| crystal | symmetry | functional | remark | electronic density of states near the Fermi level (within about 0.2 eV) [states/eV per atom] |
|---|---|---|---|---|
| ZrS₂ (zirconium disulfide) | Fm3̄m, cubic | RPBE | doubtful | 0.106 |